{"compound": "Li3PO2S2", "space_group": "Pca21, #29", "system": "gap: G0W0", "method": "the Bethe-Salpeter equation (on r2SCAN's bands)", "binding energy of the lowest singlet exciton by the Bethe-Salpeter equation [eV]": 1.139, "height of the first bright exciton above the lowest singlet [meV]": 30, "separation of the lowest singlet from the first that isn't dark [meV]": 15, "total oscillator strength of the first bright exciton [per nm³]": 0.12, "best-polarised oscillator strength of the first bright exciton [per nm³]": 0.4, "height of the lowest singlet exciton above the lowest triplet [meV]": 517.6}